First-principles data

We ran DD-r2SCAN on an antimony dopant on a nitrogen site in β-trisilicon tetranitride (N site, CN = 3 (Si), d_avg = 1.74 Å, M = 0 μB (q = 0), 1 μB (q = -1)) (remark: it has rearranged away from the named sites; one charge is never the lowest (negative U); such values missed their lab check) and found that its emission linewidth at 0 K for hole capture by the -1 charge state is 0.74 eV. We ran HISS on an interstitial carbon atom in wurtzite aluminium nitride (space group P6_3mc, hexagonal) (μ_tot(q = -1) = 1 μB, μ_tot(q = -2) = 0 μB, q = -2 in a metastable atomic configuration) (remark: such values missed their lab check) and found that its emission linewidth at 0 K for hole capture by the -2 charge state is 0.58 eV. We ran HISS on a lead dopant on a hafnium site in monoclinic hafnium dioxide (total spin moment of 0 μB in the 0 charge state and 1 μB in the -1 charge state) (remark: one charge is never the lowest (negative U); such values missed their lab check) and found that its FWHM at 0 K of the luminescence from electron capture by a centre of charge 0 is 0.65 eV. We ran HISS on substitutional osmium in diamond-cubic germanium (space group Fd-3m, cubic) (total spin moment of 0 μB in the 0 charge state and 1 μB in the -1 charge state) (remark: such values missed their lab check) and found that its emission linewidth at 0 K for hole capture by the -1 charge state is 0.09 eV. We ran r2SCAN on a tellurium dopant on an oxygen site in baddeleyite (zirconium oxide) (at the O site with 4 Zr neighbors (average distance 2.21 Å), spin moment 1 μB in the +3 charge state and 0 μB in the +2 charge state, with the +2 charge state in a metastable structure) (remark: it has rearranged away from the named sites; one charge is never the lowest (negative U); such values missed their lab check) and found that its FWHM at 0 K of the luminescence from electron capture by a centre of charge +3 is 0.52 eV. When an interstitial hydrogen atom neighboring substitutional sulfur in diamond cubic elemental silicon (total spin moment of 0 μB in the +1 charge state and 1 μB in the 0 charge state) is calculated with r2SCAN (remark: depends on the cell's size; such values missed their lab check), the emission linewidth at 0 K for hole capture by the 0 charge state is 0.07 eV. When the vacancy in diamond (carbon) (total spin moment of 0 μB in the +2 charge state and 1 μB in the +1 charge state) is calculated with DD-r2SCAN (remark: such values missed their lab check), the FWHM at 0 K of the luminescence from electron capture by a centre of charge +2 is 0.26 eV. We ran DD-r2SCAN on a silicon vacancy defect neighboring a boron dopant on a silicon site in 4H-carborundum (h-site Si next to h-site Si, N↑ − N↓ equivalent to 2 μB with defect charge -1 and 3 μB with defect charge -2, not the ground-state form but a metastable one at charge -1) (remark: may be a broken-symmetry spin state; the spin is unsure; the pair isn't bound at some charges; such values missed their lab check) and found that its FWHM at 0 K of the luminescence from electron capture by a centre of charge -1 is 0.32 eV and its emission linewidth at 0 K for hole capture by the -2 charge state is 0.32 eV. We ran HSE06 on Ta on Si's site in zinc-blende SiGe (space group F-43m) (an ordered alloy, net spin 0 μB at charge +1 and 1 μB at charge 0, in a metastable form at charge +1) (remark: such values missed their lab check) and found that its FWHM at 0 K of the luminescence from electron capture by a centre of charge +1 is 0.06 eV. We ran r2SCAN on P on O's site in α-Al2O3 (space group R-3c) (net spin 0 μB at charge +5 and 1 μB at charge +4) (remark: it has rearranged away from the named sites; an unsure charge correction; such values missed their lab check) and found that its FWHM at 0 K of the luminescence from electron capture by a centre of charge +5 is 0.68 eV. When a nitrogen dopant on an oxygen site in monoclinic gallia (at the O site with 3 Ga neighbors (average distance 1.91 Å), spin moment 0 μB in the +3 charge state and 1 μB in the +2 charge state, with the +3 charge state in a metastable structure) is calculated with HISS (remark: one charge is never the lowest (negative U); a lower electronic state was found; such values missed their lab check), the FWHM at 0 K of the luminescence from electron capture by a centre of charge +3 is 0.63 eV. We ran HSE06 on interstitial Ir in alpha-quartz SiO2 (space group P3221) (net spin 0 μB at charge -1 and 1 μB at charge -2, in a metastable form at charge -1) (remark: such values missed their lab check) and found that its emission linewidth at 0 K for hole capture by the -2 charge state is 0.57 eV. When an iridium dopant on an indium site in zinc-blende indium monophosphide (total spin moment of 1 μB in the +1 charge state and 2 μB in the 0 charge state) is calculated with DD-r2SCAN (remark: the spin is unsure; such values missed their lab check), the FWHM at 0 K of the luminescence from electron capture by a centre of charge +1 is 0.13 eV and the emission linewidth at 0 K for hole capture by the 0 charge state is 0.13 eV. When a cobalt dopant on a gallium site in InGaZnO4 (indium gallium zinc oxide) (space group P2/m, monoclinic) (no cation disorder, net spin moment per supercell 4 μB in charge state 0 and 3 μB in charge state -1) is calculated with HSE06 (remark: such values missed their lab check), the emission linewidth at 0 K for hole capture by the -1 charge state is 0.49 eV. When an interstitial hydrogen atom neighboring an oxygen vacancy defect in bixbyite indium sesquioxide (space group Ia-3, cubic) (total spin moment of 0 μB in the +3 charge state and 1 μB in the +2 charge state) is calculated with DD-r2SCAN (remark: one charge is never the lowest (negative U); the pair isn't bound at some charges; the host also self-traps holes; such values missed their lab check), the emission linewidth at 0 K for hole capture by the +2 charge state is 0.41 eV.